- Cs2 Na2 Te4 Ti1 (space group P42/mcm): r2SCAN density 3.71 g/cm³, energy above competing phases 3 meV/atom, cohesive energy 3.07 eV/atom
- Al2 Ba1 S6 Si1 (space group P1): HSE06 calculated band gap 3.74 eV